DFT-PBEsol predicts that orthorhombic Sr2Mg2CdAgSn4 (#21) has a mean distance from Cd to its 4 nearest neighbours of 2.897 Å.